Simulation summary

[r2SCAN meta-GGA] InVRu2 (space group P4/mmm, no. 123): ruthenium 4d occupation number per atom = 7.4, centroid of the occupied Ru 4d PDOS (E_F = 0) = -2.98 eV, vanadium 3d occupation number per atom = 3.7, centroid of the occupied V 3d PDOS (E_F = 0) = -3.08 eV, indium 5s occupation number per atom = 1.0, centroid of the occupied In 5s PDOS (E_F = 0) = -7.20 eV
[r2SCAN meta-GGA] VBiCaO5 (space group P-1, no. 2): oxygen 2p occupation number per atom = 5.0, O 2p-band center vs. VBM (occupied states) = -2.37 eV
[r2SCAN+rVV10] TaHfTe4 (space group C2/m, no. 12): hafnium 5d occupation number per atom = 3.0, tantalum 5d occupation number per atom = 3.9, centroid of the occupied Ta 5d PDOS (E_F = 0) = -2.97 eV, tellurium 5s occupation number per atom = 1.8, centroid of the occupied Te 5s PDOS (E_F = 0) = -11.58 eV, tellurium 5p occupation number per atom = 4.3
[r2SCAN meta-GGA] Ga2AgSc2 (space group P4/mbm, no. 127): gallium 4p occupation number per atom = 2.6, centroid of the occupied Ga 4p PDOS (E_F = 0) = -2.48 eV
[r2SCAN+rVV10] CsH3PO3F (space group P21/c): cesium 5p occupation number per atom = 6.0, Cs 5p-band center vs. VBM (occupied states) = -5.05 eV, hydrogen 1s occupation number per atom = 0.6, H 1s-band center vs. VBM (occupied states) = -4.74 eV, phosphorus 3p occupation number per atom = 1.5, P 3p-band center vs. VBM (occupied states) = -4.86 eV
[r2SCAN meta-GGA] PtRh6Ba3B2 (space group R-3m, no. 166): boron 2p occupation number per atom = 2.3, centroid of the occupied B 2p PDOS (E_F = 0) = -3.98 eV
[r2SCAN meta-GGA] Al5PtIrLa (space group Imm2, no. 44): platinum 5d occupation number per atom = 9.0, centroid of the occupied Pt 5d PDOS (E_F = 0) = -4.50 eV, aluminum 3p occupation number per atom = 2.1, centroid of the occupied Al 3p PDOS (E_F = 0) = -3.63 eV
[r2SCAN meta-GGA] YZnNpO6 (space group P-31c): neptunium 5f occupation number per atom = 3.5, Np 5f-band center vs. VBM (occupied states) = -2.13 eV, oxygen 2p occupation number per atom = 4.7, O 2p-band center vs. VBM (occupied states) = -2.22 eV
[r2SCAN+rVV10] LaEuTe4 (space group P4mm): lanthanum 5d occupation number per atom = 2.0, lanthanum 4f occupation number per atom = 0.2, centroid of the occupied La 4f PDOS (E_F = 0) = -1.55 eV, europium 5d occupation number per atom = 1.7, europium 4f occupation number per atom = 6.7, centroid of the occupied Eu 4f PDOS (E_F = 0) = -0.27 eV
[r2SCAN+U+rVV10] Mn(NH2SO3)2·4H2O (space group P21/c, no. 14): sulfur 3p occupation number per atom = 1.3, S 3p-band center vs. VBM (occupied states) = -7.57 eV, oxygen 2p occupation number per atom = 5.0, O 2p-band center vs. VBM (occupied states) = -4.51 eV
[r2SCAN meta-GGA] GaFe8Ti2Mg (space group R3m, no. 160): titanium 3d occupation number per atom = 3.0, centroid of the occupied Ti 3d PDOS (E_F = 0) = -1.66 eV, iron 3d occupation number per atom = 6.8, centroid of the occupied Fe 3d PDOS (E_F = 0) = -2.27 eV, gallium 4s occupation number per atom = 1.3, centroid of the occupied Ga 4s PDOS (E_F = 0) = -7.17 eV
[r2SCAN+rVV10] GaCa11Sb9 (space group Iba2, no. 45): gallium 4s occupation number per atom = 1.2, Ga 4s-band center vs. VBM (occupied states) = -6.83 eV, gallium 4p occupation number per atom = 2.2, antimony 5s occupation number per atom = 1.7, Sb 5s-band center vs. VBM (occupied states) = -8.73 eV, antimony 5p occupation number per atom = 4.6
[r2SCAN meta-GGA] Ga4Au3Ca2Ge (space group P-4m2, no. 115): germanium 4s occupation number per atom = 1.4, centroid of the occupied Ge 4s PDOS (E_F = 0) = -8.47 eV, germanium 4p occupation number per atom = 2.9, centroid of the occupied Ge 4p PDOS (E_F = 0) = -3.81 eV
[r2SCAN+rVV10] K3Y3TeS8 (space group R-3m): potassium 3p occupation number per atom = 6.0, K 3p-band center vs. VBM (occupied states) = -13.06 eV, yttrium 4d occupation number per atom = 1.7, tellurium 5s occupation number per atom = 2.0, Te 5s-band center vs. VBM (occupied states) = -10.82 eV, tellurium 5p occupation number per atom = 2.9
[r2SCAN meta-GGA] GaCaBaF7 (space group P2/c, no. 13): fluorine 2p occupation number per atom = 5.7, F 2p-band center vs. VBM (occupied states) = -1.59 eV
[r2SCAN meta-GGA] Cu2Ca2As3 (space group Cmcm, no. 63): copper 3d occupation number per atom = 9.7, centroid of the occupied Cu 3d PDOS (E_F = 0) = -3.04 eV, arsenic 4s occupation number per atom = 1.8, centroid of the occupied As 4s PDOS (E_F = 0) = -11.07 eV, arsenic 4p occupation number per atom = 4.3, centroid of the occupied As 4p PDOS (E_F = 0) = -3.01 eV
[r2SCAN+rVV10] Ba3SrPtBi2 (space group Immm): bismuth 6p occupation number per atom = 4.8, Bi 6p-band center vs. VBM (occupied states) = -0.75 eV
[r2SCAN meta-GGA] Ir2SmP2 (space group P4/nmm, no. 129): samarium 5d occupation number per atom = 2.4, centroid of the occupied Sm 5d PDOS (E_F = 0) = -3.24 eV, iridium 5d occupation number per atom = 7.8, centroid of the occupied Ir 5d PDOS (E_F = 0) = -3.86 eV, phosphorus 3p occupation number per atom = 3.5, centroid of the occupied P 3p PDOS (E_F = 0) = -5.42 eV
[r2SCAN+rVV10] Cs2PaI8 (space group C2/m): cesium 5p occupation number per atom = 6.0, centroid of the occupied Cs 5p PDOS (E_F = 0) = -8.74 eV, protactinium 6d occupation number per atom = 2.8, protactinium 5f occupation number per atom = 1.6, centroid of the occupied Pa 5f PDOS (E_F = 0) = -2.30 eV, iodine 5p occupation number per atom = 5.2
[r2SCAN meta-GGA] Al2Cu3NiZr2 (space group P3m1, no. 156): zirconium 4d occupation number per atom = 3.2, centroid of the occupied Zr 4d PDOS (E_F = 0) = -2.37 eV, nickel 3d occupation number per atom = 8.8, centroid of the occupied Ni 3d PDOS (E_F = 0) = -2.18 eV, copper 3d occupation number per atom = 9.6, centroid of the occupied Cu 3d PDOS (E_F = 0) = -3.69 eV
[r2SCAN+U+rVV10] Co2PuI8 (space group P-1): cobalt 3d occupation number per atom = 7.3, centroid of the occupied Co 3d PDOS (E_F = 0) = -4.11 eV, plutonium 6d occupation number per atom = 2.3, plutonium 5f occupation number per atom = 5.2, centroid of the occupied Pu 5f PDOS (E_F = 0) = -1.55 eV, iodine 5p occupation number per atom = 5.3
[r2SCAN meta-GGA] TaRu2Rh (space group P4/mmm): tantalum 5d occupation number per atom = 3.8, centroid of the occupied Ta 5d PDOS (E_F = 0) = -2.97 eV, ruthenium 4d occupation number per atom = 7.2, centroid of the occupied Ru 4d PDOS (E_F = 0) = -2.64 eV, rhodium 4d occupation number per atom = 8.2, centroid of the occupied Rh 4d PDOS (E_F = 0) = -3.07 eV
[r2SCAN meta-GGA] SnAuHo (space group P63mc, no. 186): tin 5p occupation number per atom = 3.2, centroid of the occupied Sn 5p PDOS (E_F = 0) = -3.36 eV
[r2SCAN+rVV10] Bi2YLa (space group R-3m, no. 166): bismuth 6p occupation number per atom = 3.8, centroid of the occupied Bi 6p PDOS (E_F = 0) = -1.99 eV
[r2SCAN meta-GGA] InIrNiHf (space group F-43m, no. 216): hafnium 5d occupation number per atom = 3.1, centroid of the occupied Hf 5d PDOS (E_F = 0) = -3.22 eV, nickel 3d occupation number per atom = 8.8, centroid of the occupied Ni 3d PDOS (E_F = 0) = -2.33 eV, iridium 5d occupation number per atom = 8.0, centroid of the occupied Ir 5d PDOS (E_F = 0) = -3.22 eV
[r2SCAN+rVV10] C4H6CdClN2O4P (space group P-1): oxygen 2p occupation number per atom = 5.0, O 2p-band center vs. VBM (occupied states) = -3.00 eV, nitrogen 2p occupation number per atom = 3.6, N 2p-band center vs. VBM (occupied states) = -4.39 eV, hydrogen 1s occupation number per atom = 0.5, H 1s-band center vs. VBM (occupied states) = -6.20 eV
[r2SCAN meta-GGA] Sn3PtMg4 (space group P4/mmm, no. 123): platinum 5d occupation number per atom = 9.4, centroid of the occupied Pt 5d PDOS (E_F = 0) = -3.37 eV, tin 5s occupation number per atom = 1.7, centroid of the occupied Sn 5s PDOS (E_F = 0) = -7.22 eV, tin 5p occupation number per atom = 3.3, centroid of the occupied Sn 5p PDOS (E_F = 0) = -3.17 eV
[r2SCAN meta-GGA] CrPSe (space group P213, no. 198): chromium 3d occupation number per atom = 4.8, Cr 3d-band center vs. VBM (occupied states) = -1.77 eV, phosphorus 3p occupation number per atom = 3.6, P 3p-band center vs. VBM (occupied states) = -2.58 eV, selenium 4p occupation number per atom = 4.4, Se 4p-band center vs. VBM (occupied states) = -3.40 eV
[r2SCAN+rVV10] C6H10Cl6O2 (space group P21/c): chlorine 3p occupation number per atom = 5.1, Cl 3p-band center vs. VBM (occupied states) = -3.09 eV
[r2SCAN meta-GGA] Ni7GaAs2 (space group I4/mmm): arsenic 4s occupation number per atom = 1.6, centroid of the occupied As 4s PDOS (E_F = 0) = -12.75 eV, arsenic 4p occupation number per atom = 3.9, centroid of the occupied As 4p PDOS (E_F = 0) = -5.23 eV
[r2SCAN+U] Tl-2234 (Cu4Ca3Ba2Tl2O12): copper 3d occupation number per atom = 9.2, Cu 3d-band center vs. VBM (occupied states) = -4.12 eV, oxygen 2p occupation number per atom = 5.1, O 2p-band center vs. VBM (occupied states) = -3.00 eV
[r2SCAN+rVV10] C14H14AgN5O3 (space group P2/c): nitrogen 2p occupation number per atom = 3.1, N 2p-band center vs. VBM (occupied states) = -5.20 eV, hydrogen 1s occupation number per atom = 0.7, H 1s-band center vs. VBM (occupied states) = -6.12 eV